{"compound": "Ba2MoO5", "space_group": "Pna21", "system": "(010) surface, against: GaAs", "method": "band alignment (HSE06, as a correction to r2SCAN+U)", "remark": "about 1.0 eV less on a face of like energy", "barrier for electrons from GaAs by HSE06 [eV]": 3.33}
{"compound": "Ba4Sr4CaCd3Mo4O24", "space_group": "P-1", "system": "(113) surface, against: GaAs", "method": "band alignment (HSE06, as a correction to r2SCAN)", "remark": "about 1.7 eV more on a face of like energy", "barrier for electrons from GaAs by HSE06 [eV]": 0.85}
{"compound": "LuHfTaO6", "space_group": "Pc", "system": "(010) surface", "method": "band alignment (HSE06, as a correction to r2SCAN)", "barrier for electrons from GaAs by HSE06 [eV]": 0.26, "barrier for holes from GaAs by HSE06 [eV]": 3.41, "limiting barrier from GaAs by HSE06 at the most stable face [eV]": 0.26}
{"compound": "TaNiLaCaO6", "space_group": "P21", "system": "(102) surface plane, against: GaAs", "method": "band alignment (HSE06, as a correction to r2SCAN+U)", "remark": "about 1.3 eV less on a face of like energy", "barrier for electrons from GaAs by HSE06 [eV]": 3.34}
{"compound": "YAlO3", "space_group": "Pbcm", "system": "(010) surface, against: GaAs", "method": "band alignment (HSE06, as a correction to r2SCAN)", "remark": "about 0.7 eV more on a face of like energy", "barrier for electrons from GaAs by HSE06 [eV]": 3.09}
{"compound": "Sc2HfO5", "space_group": "Cmc21", "system": "(110) surface, against: GaAs", "method": "band alignment (HSE06, as a correction to r2SCAN)", "barrier for electrons from GaAs by HSE06 [eV]": 3.15, "barrier for holes from GaAs by HSE06 [eV]": 1.99, "limiting barrier from GaAs by HSE06 at the most stable face [eV]": 1.99}
{"compound": "HfNiLa2O6", "space_group": "P21/c", "system": "(010) surface plane, against: GaAs", "method": "band alignment (HSE06, as a correction to r2SCAN+U)", "remark": "about 1.1 eV more on a face of like energy", "barrier for electrons from GaAs by HSE06 [eV]": 2.93}
{"compound": "Hf5Mg2O12", "space_group": "P-1", "system": "(111) surface plane, against: GaAs", "method": "band alignment (HSE06, as a correction to r2SCAN)", "barrier for electrons from GaAs by HSE06 [eV]": 2.28, "barrier for holes from GaAs by HSE06 [eV]": 2.70, "limiting barrier from GaAs by HSE06 at the most stable face [eV]": 2.28}
{"compound": "Ho2MgGeO6", "space_group": "Pca21", "system": "(100) surface", "method": "band alignment (HSE06, as a correction to r2SCAN)", "remark": "about 0.4 eV more on a face of like energy; 4f levels left out", "barrier for electrons from GaAs by HSE06 [eV]": 1.61}
{"compound": "ThGeO4", "space_group": "I41/a", "system": "(001) surface plane, against: GaAs", "method": "band alignment (HSE06, as a correction to r2SCAN)", "barrier for electrons from GaAs by HSE06 [eV]": 1.92, "barrier for holes from GaAs by HSE06 [eV]": 2.86, "limiting barrier from GaAs by HSE06 at the most stable face [eV]": 1.92}
{"compound": "HfY2O5", "space_group": "P-1", "system": "(-112) surface plane, against: GaAs", "method": "band alignment (HSE06, as a correction to r2SCAN)", "barrier for electrons from GaAs by HSE06 [eV]": 2.60, "barrier for holes from GaAs by HSE06 [eV]": 1.75, "limiting barrier from GaAs by HSE06 at the most stable face [eV]": 1.75}